Rb3Mn2Br7 (space group I4/mmm) by r2SCAN+U+rVV10 → elastic shear modulus 10.0 GPa, E 26.4 GPa, ν 0.32, mass density 3.96 g/cm3, K 23.9 GPa, universal anisotropic index 1.1
NiPt4Au (space group P4/mmm) by DFT (r2SCAN) → elastic shear modulus 67.4 GPa, E 185 GPa, ν 0.37, mass density 19.2 g/cm3, K 234 GPa, universal anisotropic index 0.43
LaRhGe2Si (space group I4mm) by DFT (r2SCAN) → elastic shear modulus 56.4 GPa, E 145 GPa, ν 0.28, mass density 7.18 g/cm3, K 110 GPa, universal anisotropic index 0.02
Ta2V3Sn (space group P63/mmc) by DFT (r2SCAN) → elastic shear modulus 49.1 GPa, E 135 GPa, ν 0.38, mass density 10.9 g/cm3, K 183 GPa, universal anisotropic index 0.21